First-principles data

Crystal, Symmetry, System, Theory, Result
monoclinic NbTe2, C2/m, "(40-1) surface, ending in Te over Te, Te, Nb and Nb", r²SCAN+rVV10, outward shift δz of outer Te atoms with respect to mid-slab -0.37 Å
LaNiGe2(131) surface, "Cmcm, No. 63", "Ni-terminated, with Ge beneath", r²SCAN, outward shift δz of outer Ni atoms with respect to mid-slab -0.57 Å
Mn2Ni4GaAl(112) surface, "P4/mmm, No. 123", "Mn2Ni4GaAl-terminated, with Mn2Ni4GaAl beneath", r²SCAN, outward shift δz of outer Ni atoms with respect to mid-slab -0.13 Å; outward shift δz of outer Mn atoms with respect to mid-slab 0.10 Å; outward shift δz of outer Ga atoms with respect to mid-slab 0.09 Å; outward shift δz of outer Al atoms with respect to mid-slab 0.04 Å
Sr2PdSb2, C2/m, "(010) surface, ending in Sr2PdSb2 over Sr2PdSb2", r²SCAN+rVV10, outward shift δz of outer Pd atoms with respect to mid-slab -0.32 Å
Hf2VFe3(01-12) surface, "R-3m, No. 166", "terminated by half a layer of VFe, with Hf beneath", r²SCAN, outward shift δz of outer Fe atoms with respect to mid-slab -0.29 Å; outward shift δz of outer V atoms with respect to mid-slab -0.04 Å
ordered Cd0.5Zn0.5Se(015) surface, "Pnma, No. 62", "CdSe-terminated, with Se beneath", r²SCAN+rVV10, outward shift δz of outer Se atoms with respect to mid-slab 0.51 Å; outward shift δz of outer Cd atoms with respect to mid-slab -0.47 Å
AlB2-type NbB2, P6/mmm, "(10-10) surface, ending in half a plane of Nb over B", r²SCAN, outward shift δz of outer Nb atoms with respect to mid-slab -0.21 Å
Y6WO12, R-3, "(0001) surface, ending in 3 O over 3 O and 3 Y", r²SCAN, outward shift δz of outer O atoms with respect to mid-slab -0.11 Å
Mn2FeGe3, Cmmm, "(010) surface, ending in half a plane of FeGe over Ge", r²SCAN, outward shift δz of outer Fe atoms with respect to mid-slab -0.02 Å; outward shift δz of outer Ge atoms with respect to mid-slab 0.08 Å
YbPb, P4/mmm, "(001) surface, ending in half a plane of Yb over Pb", r²SCAN, outward shift δz of outer Yb atoms with respect to mid-slab -0.49 Å
K4Na2Si6O15(10-1) surface, "C2/c, No. 15", "Na-terminated, with O beneath", r²SCAN, outward shift δz of outer Na atoms with respect to mid-slab -1.06 Å
V2C, P-3m1, "(0001) surface, ending in V over C", r²SCAN, outward shift δz of outer V atoms with respect to mid-slab -0.03 Å
ErCoC2(100) surface, "Amm2, No. 38", "terminated by half a layer of Er, with CoC2 beneath", r²SCAN, outward shift δz of outer Er atoms with respect to mid-slab -0.32 Å
YOF (yttrium oxyfluoride), "Pnma, No. 62", "(100)-oriented surface, O-terminated, with Y beneath", r²SCAN, outward shift δz of outer O atoms with respect to mid-slab -0.09 Å
SrNiSn3(100) surface, "I4mm, No. 107", "SrNiSn3-terminated, with SrNiSn3 beneath", r²SCAN, outward shift δz of outer Ni atoms with respect to mid-slab -0.31 Å; outward shift δz of outer Sr atoms with respect to mid-slab -0.09 Å
PrOs4B4, P42/n, "(100) surface, ending in B over B and Os", r²SCAN, outward shift δz of outer B atoms with respect to mid-slab -0.34 Å
Sc3In2Ga, P4/mmm, "(100) surface, ending in half a plane of In2Ga over 3 Sc", r²SCAN, outward shift δz of outer In atoms with respect to mid-slab -0.04 Å; outward shift δz of outer Ga atoms with respect to mid-slab -0.24 Å
PuWC2(100) surface, "Pnma, No. 62", "C-terminated, with C and PuW beneath", r²SCAN, outward shift δz of outer C atoms with respect to mid-slab -0.21 Å
Nd2NCl3(110) surface, "Pbcn, No. 60", "terminated by half a layer of Cl, with Cl beneath", r²SCAN, outward shift δz of outer Cl atoms with respect to mid-slab -0.21 Å
Heusler Co2ZrSn(110) surface, -, "Co2ZrSn-terminated, with Co2ZrSn beneath", r²SCAN, outward shift δz of outer Co atoms with respect to mid-slab -0.09 Å; outward shift δz of outer Zr atoms with respect to mid-slab -0.01 Å; outward shift δz of outer Sn atoms with respect to mid-slab 0.11 Å
krauskopfite (BaSi2O4(OH)2·2H2O), -, "(100)-oriented surface, terminated by H (out of OH), with half a layer of O2H2, H, O (out of OH) and O beneath", r²SCAN, outward shift δz of outer H atoms with respect to mid-slab -1.05 Å
NaCl-type lanthanum phosphide(111) surface, -, "terminated by half a layer of P, with La beneath", r²SCAN+rVV10, outward shift δz of outer P atoms with respect to mid-slab -0.40 Å
ZrVO4(101) surface, "I4_1/a, No. 88", "ZrO-terminated, with O beneath", r²SCAN+U, outward shift δz of outer Zr atoms with respect to mid-slab -0.45 Å; outward shift δz of outer O atoms with respect to mid-slab 0.16 Å
Sr2Ca(PO4)2(01-15) surface, "R-3m, No. 166", "O-terminated, with 2 O beneath", r²SCAN, outward shift δz of outer O atoms with respect to mid-slab 0.14 Å